r2SCAN meta-GGA gives a neutral vacancy on the W sublattice in Ta3W (R-3m) (32 atoms/cell) a mean outward shift of the defect site's first shell of neighbours of -0.104 Å and a largest shift of a host atom of 0.137 Å.
HSE06 hybrid DFT gives a Fe5Ir(110) slab (P4/mmm) (7.9-Å-thick slab) a work function of 4.9 eV.
LAK gives Al4AsSb3 (P3m1) a theoretical band gap of 0.9 eV.
DFT-LDA predicts that In3GaAsSb3 (R3m) has a theoretical gap between filled and empty levels of 0.000 eV.
r2SCAN meta-GGA predicts that AgCu8Sn3 (C2) has a lattice constant a of 5.481 Å, a lattice constant b of 5.481 Å and a lattice constant c of 11.94 Å.
r2SCAN meta-GGA gives a neutral vacancy on the Sb sublattice (site 2 of 2) in La5PSb4 (I4/mmm) (30-atom supercell, referenced to the pure elements) a formation energy of 3.4 eV.
SevenNet-l3i5 (machine-learned potential) gives Pt3ZnSb2 (Cmcm) a shear modulus (Hill average) of 26.95 GPa, a Young's modulus (Hill average) of 74.55 GPa, a Poisson's ratio (Hill average) of 0.383, a longitudinal speed of sound in a polycrystal of 3.400 km/s, a transverse speed of sound in a polycrystal of 1.480 km/s and an elastic Debye temperature of 183.0 K.
PET-OMat-S+D3(BJ) (machine-learned potential) gives Mg2Zn3STe4 (R3m) (remark: without LO-TO splitting) a highest zone-center phonon frequency of 365 cm⁻¹.